DFT results

DFT-r2SCAN gives a Σ = 3 (112) boundary in molybdenum with one S_Mo per 2× cell at the site of large free volume a ΔE_seg per defect of -1.05 eV, a grain boundary excess energy of -0.0113 J/m², a grain boundary excess volume of 0.588 Å and a specific resistance AR of 1.129 fΩ m².
r2SCAN (our DFT code, relaxing) gives a Σ5(310) grain boundary in Cu with S in hole 1, in a 2-fold cell a ΔE_seg per defect of -0.739 eV, a grain boundary excess energy of 0.683 J/m², a grain boundary excess volume of 0.593 Å and a specific resistance AR of 0.4543 fΩ m².
HSE06 (VASP, unrelaxed) gives interstitial S in the amorphous film of an a-Ti0.50(Si,Ge)0.50/Si0.5Ge0.5 contact (site 3, 3 Ti, 1 Ge and 3 Si neighbors, sample 10) a segregation energy E_seg from the bulk of 2.16 eV and a change in electron barrier height (ΔΦB,n) of 0.000510 eV.
PET-MAD (a learned potential) predicts that S hopping along O-Si⁴⁺-NH(for O) in amorphous SiO2, model E (around 31: Si-O-Si 120° and 120°) has an energy difference for the hop (final minus initial) of -0.387 eV and an activation energy for migration of 1.38 eV.
PET-MAD (a learned potential) gives O2 on a monolayer of Cu on Os(0001), with oxygen at 1/2 ML an O2 dissociation barrier height of 0.00 eV and a reaction energy for dissociative O2 adsorption of -2.06 eV.
OrbMol (a learned potential, on PBE0 structures) gives the decomposition of F3Si–OCH2F by loss of CH2O an activation energy Ea of 1.409 eV and an energy of products relative to reactants of 0.104 eV.
r2SCAN (VASP, four layers) predicts that O on Mo(110) has an adsorption energy of atomic oxygen at 1/4 monolayer coverage of -4.44 eV, an adsorption energy E_ads of the O added between 1/4 and 1/2 ML of -4.14 eV, an O adsorption energy (θ = 1/2 → 1 ML) of -3.58 eV, an adsorption-induced work-function shift ΔΦ at θ = 1/4 ML of -0.016 eV and a perpendicular O vibrational frequency at 1/4 ML of 488 cm⁻¹.
PET-MAD (a learned potential) gives the Na jump between two O neighbors of substitutional Sb (replacing Si⁴⁺) in model D of amorphous SiO2 (site 14, Si-O-Si bond angles of 115° and 120°) a defect formation energy relative to the atom in c-Si of -1.70 eV and an energy difference for the hop (final minus initial) of -2.77 eV.
r2SCAN (VASP) gives oxygen on Lu(0001) at +3% strain an adsorption energy of atomic oxygen at 1/4 monolayer coverage of -6.67 eV, an adsorption energy E_ads of the O added between 1/4 and 1/2 ML of -6.61 eV, an O adsorption energy (θ = 1/2 → 1 ML) of -6.49 eV and an adsorption-induced work-function shift ΔΦ at θ = 1/4 ML of 0.13 eV.
PET-MAD (a learned potential) predicts that the C-doped Σ5(310) boundary of Mo with dopant atoms in interstitial sites 1 and 3 and in place of the tight-site Mo atom has a ΔE_seg per defect of -1.60 eV and a grain boundary excess volume of 1.13 Å.
DFT-HSE06 predicts that the Si(II)-O-C migration pathway for silicon at the SiO2/Si(110) interface (C substituted for Si(III), model D, across 12, Si-O-Si = 134°) has a defect formation energy relative to the atom in c-Si of 2.49 eV and an energy difference for the hop (final minus initial) of -0.930 eV.
ωB97M-V (Psi4) gives the insertion of Al(SH) into H3Si-SiH3 a ΔE_rxn of -78.96 kJ mol⁻¹ and a triplet energy of the inserting species relative to its singlet of 256.76 kJ mol⁻¹.
HSE06+SOC predicts that selenium replacing silicon at site 1 (surrounded by 1 Mo and 4 Si) in atomic plane 1 of sample 1 of an amorphous Mo0.33Si0.67 contact on silicon has a segregation energy E_seg from the bulk of -1.64 eV and a change in electron barrier height (ΔΦB,n) of 0.268 eV.
r2SCAN (CP2K, on a learned potential's structure) predicts that Ru GB (11-21) with interstitial impurities (O at site 1, S at site 2) has a specific resistance AR of 1.149 fΩ m².
HSE06+SOC predicts that In for Si in plane 5 (site 1, with 4 Si as neighbours) at a contact of amorphous Ti0.50Si0.50 on Si, sample 10 has a segregation energy E_seg from the bulk of -0.487 eV and a change in electron barrier height (ΔΦB,n) of 1.00 eV.
PET-MAD (a learned potential) gives a (20-23) grain boundary in ruthenium with sulfur occupying interstice 1 and replacing the host atom at the spacious site a ΔE_seg per defect of -1.32 eV, a grain boundary excess energy of 0.116 J/m² and a grain boundary excess volume of 0.959 Å.
PET-MAD (a learned potential) predicts that atomic oxygen on the Pt monolayer supported on Sc(0001) has an adsorption energy of atomic oxygen at 1/4 monolayer coverage of -7.45 eV, an adsorption energy E_ads of the O added between 1/4 and 1/2 ML of -6.63 eV, an O adsorption energy (θ = 1/2 → 1 ML) of 5.75 eV and a perpendicular O vibrational frequency at 1/4 ML of 251 cm⁻¹.
HSE06+SOC predicts that C replacing Si in the amorphous layer at the Ti0.62Si0.38/Si interface (site 11, 9-fold Ti coordination, sample 4) has a segregation energy E_seg from the bulk of 0.701 eV and a change in electron barrier height (ΔΦB,n) of -0.0202 eV.
r2SCAN (VASP, relaxed, force limit: 0.01) gives sulfur replacing silicon at site 4 (surrounded by 1 Co and 4 Si) in atomic plane 2 of sample 2 of an amorphous Co0.50Si0.50 contact on silicon a segregation energy E_seg from the bulk of -1.64 eV, a change in electron barrier height (ΔΦB,n) of -0.550 eV and a dopant-induced volume change ΔV of 5.56 Å^3.
ωB97M-V (PySCF, def2-TZVPD, basis: jun-cc-pV(T+d)Z) predicts that the insertion of GeH(NH2) into H3C-SiH3 has an insertion barrier height of 148.34 kJ mol⁻¹ and a ΔE_rxn of -55.92 kJ mol⁻¹.
BEEF-vdW (VASP, free layers: 2, k points: 12, layers: 4) predicts that oxygen on a monolayer of Ni on Zn on Cu(111) at -2% strain has an adsorption energy of atomic oxygen at 1/4 monolayer coverage of -2.07 eV, an adsorption energy E_ads of the O added between 1/4 and 1/2 ML of -1.27 eV, an O adsorption energy (θ = 1/2 → 1 ML) of 0.307 eV, an adsorption-induced work-function shift ΔΦ at θ = 1/4 ML of 0.55 eV and a perpendicular O vibrational frequency at 1/4 ML of 473 cm⁻¹.
r2SCAN (our DFT code, on a learned potential's structure, coarse mesh) predicts that a (21-30) grain boundary in Ru with C for its roomy atom has a ΔE_seg per defect of 1.11 eV and a grain boundary excess energy of 2.48 J/m².
LDA (CP2K, unrelaxed, minimal basis) predicts that the Rh Σ3(111) grain boundary with S substituted at both the loose and tight sites (2× supercell) has a specific resistance AR of 0.4683 fΩ m².
a tunnelling model on r2SCAN (VASP, relaxed) predicts that Ga for Ge in the film (site 13, with 8 Ti and 1 Si as neighbours) at a contact of amorphous Ti0.50(Si,Ge)0.50 on Si0.5Ge0.5, sample 3 has a log10 of the specific contact resistivity in Ω·cm² of -9.01.
r2SCAN (VASP, on a learned potential's structure, spin orbit: False) predicts that Si hopping along Ge(for Si²⁺)-O-Si²⁺ at a Si(001)/SiO2 interface, model A (across 10: Si-O-Si 139°) has an energy difference for the hop (final minus initial) of 0.923 eV and an activation energy for migration of 1.98 eV.
PET-MAD (a learned potential) predicts that a (10-13) grain boundary in Ru with O in hole 1 and C in hole 2 and C in hole 3 has a ΔE_seg per defect of -0.442 eV, a grain boundary excess energy of -0.331 J/m² and a grain boundary excess volume of 0.845 Å.
HSE06 (our DFT code, free layers: 2, layers: 4, vacuum ang: 18) predicts that oxygen on Re(0001) has an adsorption energy of atomic oxygen at 1/4 monolayer coverage of -3.72 eV and an adsorption energy E_ads of the O added between 1/4 and 1/2 ML of -3.61 eV.
PET-MAD (a learned potential) gives the Rh Σ11(113) GB with P and H co-segregated to interstitial sites 1 and 2 respectively a ΔE_seg per defect of -0.652 eV, a grain boundary excess energy of -1.31 J/m² and a grain boundary excess volume of 1.31 Å.
MP2 (Psi4) gives the (HO)3Si-OCH3 molecule a bond energy E(Si–O) of 5.667 eV and a ΔE for the reaction with a CF radical of -3.440 eV.
PET-MAD (a learned potential) gives boron diffusion via the Si⁰–Si²⁺–O pathway at the SiO2/Si(110) interface (model E, entry 21, d(Si–Si) = 2.37 Å, ∠Si–O–Si = 134°, charge q = +1) an energy difference for the hop (final minus initial) of 0.984 eV and an activation energy for migration of 1.92 eV.
HSE06 (VASP, on a learned potential's structure) predicts that an elementary silicon diffusion step along the O–Si⁴⁺–O linkage in model A of the Si(001)–SiO2 boundary with +0.7% applied strain (around site 19, Si–O–Si = 144° and 155°) has a defect formation energy relative to the atom in c-Si of 2.87 eV and an activation energy for migration of 2.40 eV.
r2SCAN (our DFT code, free layers: 2, k points: 12, layers: 4) predicts that O/Be(0001) (ε = -1.5%) has an adsorption energy of atomic oxygen at 1/4 monolayer coverage of -3.92 eV, an adsorption energy E_ads of the O added between 1/4 and 1/2 ML of -3.64 eV, an O adsorption energy (θ = 1/2 → 1 ML) of -1.05 eV and an adsorption-induced work-function shift ΔΦ at θ = 1/4 ML of 0.30 eV.